Relaxed structures from a DFT study of B on Ga's site at the Ga core of the Lomer edge dislocation in GaAs (F-43m)

They can include metastable forms and reference structures, such as a clean host or a free molecule. Learned potentials proposed many of the starting structures, and made any amorphous part.

The defect in the dipole's cell (As280BGa279, charge +2), relaxed in r2SCAN:
560
Lattice="19.9079 -20.1493 -2.0116 19.9108 20.1493 1.9971 0 0 16.0337" pbc="T T T"
Ga 11.851 -1.185 -0.058
Ga 19.947 -18.002 -0.005
As 22.041 -16.561 -0.007
As 18.072 -16.51 -0.006
Ga 24.435 -12.281 -0.007
Ga 20.441 -12.248 -0.006
Ga 16.549 -12.146 -0.003
Ga 12.632 -11.982 -0.003
As 26.513 -10.883 -0.009
As 18.531 -10.752 -0.003
As 22.455 -10.813 -0.008
As 10.616 -10.676 0
As 14.641 -10.683 0
Ga 12.601 -6.678 -0.008
Ga 8.662 -6.643 -0.023
Ga 16.495 -6.55 -0.018
Ga 20.38 -6.484 -0.005
Ga 24.385 -6.47 -0.009
Ga 28.472 -6.378 -0.01
Ga 32.582 -6.379 -0.011
As 10.652 -5.308 -0.038
As 6.724 -5.234 0.013
As 14.486 -5.203 -0.014
As 18.365 -5.044 0
As 22.323 -5.03 -0.007
As 26.36 -4.976 -0.009
As 34.693 -4.978 -0.011
As 30.527 -4.855 -0.01
Ga 9.415 -1.191 0.03
Ga 5.536 -0.819 0.01
Ga 15.706 -0.823 0.01
Ga 1.53 -0.744 0.002
Ga 19.706 -0.744 -0.005
Ga 23.735 -0.699 -0.008
Ga 37.318 -0.7 -0.013
Ga 27.823 -0.621 -0.009
Ga 33.23 -0.621 -0.011
As 19.551 -19.404 1.997
Ga 18.291 -15.095 1.999
Ga 22.256 -15.136 1.998
As 20.326 -13.669 1.999
As 24.347 -13.736 1.996
As 16.476 -13.518 2.002
Ga 18.525 -9.35 1.995
Ga 22.46 -9.368 1.996
Ga 26.504 -9.392 1.995
Ga 10.616 -9.329 2
Ga 14.628 -9.329 1.997
As 8.626 -7.986 1.988
As 12.623 -8.01 1.999
As 16.569 -7.916 1.993
As 20.474 -7.902 1.999
As 24.467 -7.93 1.995
As 28.514 -7.875 1.994
Ga 10.635 -4.013 1.998
Ga 14.391 -3.851 2
Ga 6.844 -3.85 2.002
Ga 18.178 -3.628 2.001
Ga 22.142 -3.599 1.997
Ga 26.228 -3.521 1.995
Ga 34.828 -3.522 1.993
Ga 30.528 -3.362 1.994
As 8.804 -2.507 2.001
As 12.449 -2.49 1.96
As 5.115 -2.212 2.007
As 16.125 -2.217 2.005
As 20.059 -2.148 1.998
As 24.065 -2.118 1.996
As 36.99 -2.119 1.991
As 28.227 -2.024 1.994
As 32.827 -2.024 1.992
Ga 8.187 1.926 2.014
Ga 13.04 1.929 2.017
Ga 4.051 2.105 2.007
Ga 17.183 2.101 2.001
Ga 21.197 2.148 1.998
Ga 25.132 2.205 1.997
Ga 35.922 2.206 1.991
Ga 28.794 2.682 1.995
Ga 32.26 2.682 1.994
As 10.615 3.114 2.005
As 6.241 3.472 2.003
As 14.99 3.466 2
As 19.099 3.584 1.997
As 23.072 3.64 1.998
As 26.771 3.933 1.996
As 34.282 3.934 1.994
As 30.527 4.279 1.995
Ga 8.603 7.726 2.003
Ga 12.633 7.722 2.001
Ga 16.7 7.852 1.992
Ga 20.699 7.895 1.997
Ga 24.596 8.006 1.999
Ga 28.511 8.167 1.996
As 10.618 9.245 2
As 14.629 9.261 1.998
As 18.681 9.324 1.995
As 22.608 9.393 1.997
As 26.505 9.47 2.002
Ga 24.633 13.574 1.999
Ga 16.76 13.675 2
Ga 20.763 13.663 1.999
As 18.82 15.118 1.999
As 22.78 15.104 2.001
Ga 19.948 -18.003 4.001
As 22.041 -16.562 4.001
As 18.072 -16.512 4.001
Ga 24.433 -12.281 3.999
Ga 20.435 -12.241 4.001
Ga 16.543 -12.137 4.003
Ga 12.631 -11.974 4.004
As 26.512 -10.882 3.999
As 22.454 -10.813 4
As 10.615 -10.667 4.005
As 14.636 -10.67 4.003
As 18.524 -10.742 4.002
Ga 8.644 -6.66 4.006
Ga 12.603 -6.671 4.004
Ga 16.499 -6.555 4.003
Ga 20.378 -6.479 4.001
Ga 24.385 -6.47 3.999
Ga 28.472 -6.377 3.998
Ga 32.582 -6.379 3.997
As 10.629 -5.345 4.005
As 6.736 -5.213 4.006
As 14.501 -5.213 4.004
As 18.363 -5.04 4.002
As 22.325 -5.029 4.001
As 26.361 -4.975 3.999
As 34.694 -4.977 3.997
As 30.527 -4.855 3.998
Ga 9.406 -1.223 4.005
Ga 11.84 -1.221 4.005
Ga 5.546 -0.813 4.007
Ga 15.694 -0.817 4.003
Ga 1.534 -0.743 4.008
Ga 19.704 -0.742 4.002
Ga 23.736 -0.699 4
Ga 37.319 -0.7 3.995
Ga 27.824 -0.622 3.999
Ga 33.231 -0.621 3.997
As 7.75 0.532 4.006
As 13.491 0.533 4.003
As 3.672 0.699 4.008
As 17.564 0.697 4.002
As 21.593 0.747 4.001
As 25.627 0.818 4.001
As 35.428 0.818 3.995
As 29.284 1.344 3.998
As 31.77 1.345 3.997
Ga 10.616 4.65 4.005
Ga 6.404 4.917 4.007
Ga 14.829 4.915 4.004
Ga 18.886 5.007 4.002
Ga 22.855 5.055 4.004
Ga 26.681 5.305 4
Ga 34.373 5.306 3.998
Ga 30.527 5.577 3.999
As 8.581 6.219 4.006
As 12.651 6.216 4.005
As 16.794 6.407 4.003
As 20.815 6.474 4.002
As 24.669 6.635 4.005
As 28.517 6.837 4.001
As 32.536 6.838 4
Ga 10.619 10.75 4.005
Ga 14.64 10.752 4.004
Ga 18.679 10.768 4.003
Ga 22.61 10.785 4.002
Ga 26.531 10.835 3.993
As 16.677 12.214 4.004
As 20.665 12.239 4.003
As 24.566 12.216 4.005
As 12.632 12.272 4.005
Ga 19.005 16.549 4.003
Ga 22.972 16.52 4.002
As 21.09 18 4.002
As 19.551 -19.403 6.005
Ga 18.291 -15.095 6.004
Ga 22.255 -15.136 6.002
As 20.325 -13.668 6.003
As 24.345 -13.734 6.003
As 16.476 -13.518 6.004
Ga 18.525 -9.351 6.01
Ga 22.46 -9.369 6.004
Ga 26.504 -9.392 6.003
Ga 30.526 -9.398 6.001
Ga 10.617 -9.329 6.01
Ga 14.628 -9.329 6.01
As 8.626 -7.986 6.023
As 12.623 -8.01 6.009
As 16.569 -7.916 6.014
As 20.474 -7.903 6.004
As 24.466 -7.93 6.003
As 28.513 -7.875 6.002
Ga 10.635 -4.013 6.012
Ga 14.391 -3.851 6.008
Ga 6.844 -3.85 6.009
Ga 18.178 -3.628 6.002
Ga 22.142 -3.599 6.004
Ga 26.228 -3.521 6.003
Ga 34.827 -3.522 6.001
Ga 30.528 -3.362 6.002
As 8.804 -2.507 6.009
As 12.449 -2.49 6.05
As 5.115 -2.212 6.007
As 16.125 -2.217 6
As 20.059 -2.148 6.005
As 24.065 -2.118 6.004
As 36.99 -2.119 5.999
As 28.227 -2.024 6.003
As 32.827 -2.024 6.001
Ga 8.187 1.927 5.999
Ga 13.04 1.928 5.99
Ga 4.051 2.105 6.009
Ga 17.182 2.101 6.003
Ga 21.195 2.146 6.005
Ga 25.132 2.204 6.005
Ga 35.922 2.205 5.999
Ga 28.794 2.681 6.002
Ga 32.26 2.681 6.001
As 10.615 3.114 6.005
As 6.241 3.472 6.011
As 14.99 3.466 6.007
As 19.099 3.584 6.007
As 23.071 3.637 6.006
As 26.771 3.932 6.003
As 34.282 3.933 6.001
As 30.527 4.277 6.002
Ga 8.602 7.726 6.009
Ga 12.633 7.722 6.009
Ga 16.702 7.852 6.014
Ga 20.702 7.895 6.007
Ga 24.608 8.021 6.004
Ga 28.513 8.173 6.003
As 10.618 9.245 6.01
As 14.63 9.261 6.01
As 18.683 9.324 6.011
As 22.611 9.393 6.005
As 26.518 9.493 6.004
Ga 24.647 13.593 6.004
Ga 16.761 13.676 6.008
Ga 20.767 13.666 6.005
As 18.822 15.118 6.006
As 22.783 15.108 6.005
Ga 19.947 -18.003 8.008
As 22.042 -16.56 8.008
As 18.072 -16.51 8.009
Ga 24.435 -12.282 8.008
Ga 20.441 -12.248 8.008
Ga 16.549 -12.146 8.009
Ga 12.632 -11.982 8.011
As 26.513 -10.883 8.007
As 18.531 -10.752 8.009
As 22.456 -10.813 8.008
As 10.616 -10.676 8.01
As 14.641 -10.683 8.006
Ga 12.601 -6.678 8.016
Ga 8.662 -6.643 8.034
Ga 16.495 -6.55 8.024
Ga 20.38 -6.484 8.007
Ga 24.385 -6.47 8.008
Ga 28.472 -6.377 8.006
Ga 32.581 -6.378 8.005
As 10.652 -5.308 8.048
As 6.725 -5.234 8
As 14.486 -5.203 8.022
As 18.365 -5.044 8.003
As 22.323 -5.03 8.008
As 26.36 -4.975 8.007
As 34.692 -4.977 8.005
As 30.526 -4.855 8.006
Ga 9.415 -1.191 7.98
Ga 5.537 -0.819 8.005
Ga 15.706 -0.823 7.995
Ga 1.531 -0.745 8.015
Ga 19.706 -0.745 8.008
Ga 23.735 -0.7 8.008
Ga 37.318 -0.7 8.003
Ga 27.823 -0.622 8.007
Ga 33.23 -0.621 8.005
As 7.742 0.538 8.006
As 13.512 0.542 7.991
As 3.671 0.7 8.014
As 17.566 0.698 8.009
As 21.592 0.746 8.01
As 25.626 0.817 8.009
As 35.428 0.818 8.003
As 29.283 1.344 8.007
As 31.77 1.345 8.006
Ga 10.618 4.65 8.002
Ga 6.403 4.922 8.01
Ga 14.811 4.885 8.026
Ga 18.88 5.004 8.013
Ga 22.852 5.055 8.007
Ga 26.68 5.305 8.006
Ga 34.372 5.306 8.004
Ga 30.526 5.577 8.005
As 8.582 6.218 8.013
As 12.649 6.213 8.015
As 16.78 6.39 8.022
As 20.81 6.472 8.012
As 24.668 6.634 8.003
As 28.517 6.837 8.005
As 32.536 6.838 8.003
Ga 14.639 10.754 8.013
Ga 18.683 10.774 8.012
Ga 22.611 10.787 8.007
Ga 26.532 10.835 8.014
As 16.677 12.216 8.012
As 20.668 12.243 8.009
As 24.567 12.217 8.003
As 12.631 12.273 8.013
Ga 19.006 16.549 8.01
Ga 22.972 16.52 8.008
As 21.09 18 8.009
Ga 11.851 -1.186 8.067
As 8.806 -2.575 9.936
As 19.544 -19.4 10.014
Ga 18.292 -15.096 10.014
Ga 22.258 -15.138 10.013
As 20.328 -13.67 10.013
As 24.348 -13.736 10.012
As 16.477 -13.519 10.015
Ga 18.537 -9.363 10.013
Ga 22.462 -9.37 10.012
Ga 26.505 -9.392 10.011
Ga 30.526 -9.398 10.01
Ga 10.617 -9.345 10.018
Ga 14.637 -9.348 10.012
As 8.608 -8.026 10.008
As 12.631 -8.035 10.007
As 16.579 -7.936 10.013
As 20.476 -7.904 10.013
As 24.468 -7.93 10.012
As 28.513 -7.875 10.011
Ga 6.798 -3.898 10.007
Ga 14.396 -3.864 10.041
Ga 18.183 -3.648 10.007
Ga 22.14 -3.601 10.013
Ga 26.226 -3.521 10.011
Ga 34.826 -3.523 10.009
Ga 30.527 -3.362 10.01
As 5.109 -2.218 10.009
As 16.125 -2.228 9.997
As 20.052 -2.15 10.013
As 24.061 -2.118 10.013
As 36.988 -2.119 10.008
As 28.225 -2.024 10.012
As 32.826 -2.024 10.009
Ga 8.204 1.949 9.97
Ga 13.012 1.856 10.004
Ga 4.053 2.108 10.011
Ga 17.169 2.094 10.011
Ga 21.191 2.146 10.012
Ga 25.129 2.205 10.013
Ga 35.922 2.206 10.007
Ga 28.792 2.682 10.01
Ga 32.259 2.682 10.009
As 10.614 3.114 10.013
As 14.957 3.425 10.044
As 6.245 3.478 10.017
As 19.089 3.578 10.017
As 23.067 3.639 10.013
As 26.769 3.933 10.011
As 34.282 3.934 10.008
As 30.526 4.279 10.009
Ga 8.603 7.727 10.016
Ga 12.629 7.724 10.017
Ga 16.703 7.857 10.016
Ga 20.699 7.896 10.014
Ga 24.596 8.007 10.009
Ga 28.511 8.167 10.01
As 10.617 9.246 10.017
As 14.628 9.262 10.017
As 18.683 9.327 10.016
As 22.609 9.393 10.011
As 26.505 9.471 10.005
Ga 24.633 13.575 10.009
Ga 16.76 13.676 10.016
Ga 20.764 13.665 10.014
As 18.82 15.118 10.014
As 22.781 15.105 10.01
Ga 10.669 -4.043 10.111
As 12.437 -2.406 10.22
Ga 19.947 -18.003 12.02
As 22.043 -16.56 12.018
As 18.073 -16.51 12.018
Ga 24.436 -12.282 12.017
Ga 20.442 -12.249 12.018
Ga 16.55 -12.147 12.02
Ga 12.634 -11.985 12.021
As 26.513 -10.883 12.016
As 18.532 -10.753 12.019
As 22.456 -10.814 12.016
As 10.616 -10.681 12.022
As 14.641 -10.684 12.02
Ga 8.598 -6.717 12.022
Ga 12.63 -6.724 12.021
Ga 16.521 -6.58 12.02
Ga 20.383 -6.485 12.018
Ga 24.386 -6.471 12.016
Ga 28.472 -6.378 12.015
Ga 32.581 -6.379 12.014
As 10.617 -5.448 12.022
As 6.718 -5.236 12.023
As 14.51 -5.241 12.021
As 18.365 -5.044 12.019
As 22.324 -5.03 12.017
As 26.36 -4.975 12.016
As 34.691 -4.977 12.014
As 30.526 -4.855 12.015
Ga 8.77 -1.462 12.022
B 12.588 -1.486 12.022
Ga 15.747 -0.885 12.02
Ga 5.467 -0.837 12.024
Ga 19.702 -0.751 12.018
Ga 1.516 -0.749 12.025
Ga 23.732 -0.701 12.017
Ga 37.314 -0.701 12.012
Ga 27.822 -0.621 12.015
Ga 33.228 -0.621 12.014
As 13.39 0.365 12.021
As 7.698 0.628 12.023
As 3.646 0.717 12.025
As 17.555 0.698 12.019
As 21.585 0.746 12.017
As 25.623 0.818 12.017
As 35.426 0.819 12.011
As 29.282 1.345 12.015
As 31.768 1.345 12.014
Ga 10.613 4.648 12.022
Ga 6.408 4.921 12.023
Ga 14.818 4.907 12.02
Ga 18.88 5.005 12.018
Ga 22.85 5.054 12.017
Ga 26.678 5.304 12.015
Ga 34.374 5.304 12.013
Ga 30.526 5.576 12.014
As 8.583 6.219 12.022
As 12.647 6.214 12.021
As 16.786 6.4 12.02
As 20.81 6.473 12.018
As 24.666 6.632 12.015
As 28.516 6.836 12.014
As 32.536 6.836 12.012
Ga 14.638 10.754 12.021
Ga 18.679 10.773 12.019
Ga 22.604 10.782 12.017
Ga 26.51 10.808 12.01
As 16.675 12.216 12.02
As 20.664 12.242 12.018
As 24.56 12.211 12.014
As 12.63 12.274 12.021
Ga 19.002 16.547 12.019
Ga 22.962 16.509 12.015
As 21.087 17.999 12.016
As 12.438 -2.406 13.824
Ga 10.669 -4.042 13.932
As 19.551 -19.402 14.023
Ga 18.292 -15.096 14.024
Ga 22.256 -15.137 14.024
As 20.327 -13.67 14.023
As 24.346 -13.735 14.021
As 16.477 -13.519 14.025
Ga 18.537 -9.363 14.025
Ga 22.462 -9.37 14.021
Ga 26.505 -9.392 14.02
Ga 30.526 -9.398 14.019
Ga 10.617 -9.345 14.026
Ga 14.637 -9.348 14.028
As 8.608 -8.026 14.037
As 12.631 -8.035 14.035
As 16.579 -7.936 14.027
As 20.476 -7.904 14.023
As 24.468 -7.93 14.02
As 28.513 -7.875 14.019
Ga 6.798 -3.899 14.039
Ga 14.396 -3.864 14.001
Ga 18.183 -3.647 14.03
Ga 22.14 -3.601 14.022
Ga 26.226 -3.521 14.02
Ga 34.826 -3.523 14.018
Ga 30.527 -3.362 14.019
As 5.109 -2.218 14.039
As 16.125 -2.228 14.042
As 20.052 -2.15 14.024
As 24.061 -2.118 14.021
As 36.988 -2.119 14.017
As 28.225 -2.023 14.02
As 32.826 -2.024 14.018
Ga 13.012 1.857 14.038
Ga 4.054 2.107 14.038
Ga 17.17 2.094 14.026
Ga 21.191 2.146 14.023
Ga 25.129 2.205 14.022
Ga 35.922 2.206 14.016
Ga 28.792 2.682 14.02
Ga 32.259 2.682 14.018
As 10.615 3.114 14.03
As 14.957 3.425 13.997
As 6.245 3.478 14.03
As 19.089 3.579 14.02
As 23.066 3.638 14.021
As 26.769 3.933 14.02
As 34.282 3.933 14.018
As 30.526 4.279 14.019
Ga 8.603 7.726 14.029
Ga 12.629 7.723 14.026
Ga 16.702 7.857 14.023
Ga 20.698 7.895 14.022
Ga 24.597 8.007 14.02
Ga 28.509 8.165 14.02
As 10.617 9.246 14.026
As 14.628 9.262 14.024
As 18.682 9.327 14.023
As 22.608 9.392 14.021
As 26.506 9.473 14.02
Ga 24.624 13.572 14.021
Ga 16.758 13.675 14.025
Ga 20.76 13.662 14.023
As 18.818 15.118 14.023
As 22.776 15.104 14.022
As 8.805 -2.576 14.108
Ga 8.205 1.949 14.076
As 7.742 0.537 16.041
As 13.512 0.542 16.05
As 3.671 0.701 16.036
As 17.566 0.699 16.029
As 21.593 0.748 16.026
As 25.626 0.818 16.026
As 35.428 0.819 16.021
As 29.283 1.345 16.024
As 31.77 1.346 16.023
Ga 10.618 4.65 16.042
Ga 6.404 4.922 16.037
Ga 14.811 4.885 16.015
Ga 18.88 5.004 16.025
Ga 22.851 5.053 16.026
Ga 26.679 5.304 16.025
Ga 34.373 5.304 16.022
Ga 30.526 5.576 16.023
As 8.582 6.218 16.032
As 12.649 6.213 16.028
As 16.779 6.39 16.018
As 20.81 6.472 16.026
As 24.666 6.632 16.026
As 28.516 6.836 16.025
As 32.536 6.836 16.023
Ga 14.638 10.753 16.029
Ga 18.68 10.773 16.028
Ga 22.604 10.782 16.026
Ga 26.51 10.808 16.031
As 16.675 12.215 16.029
As 20.664 12.242 16.027
As 24.56 12.211 16.027
As 12.63 12.273 16.03
Ga 19.002 16.547 16.028
Ga 22.961 16.509 16.029
As 21.087 17.999 16.029
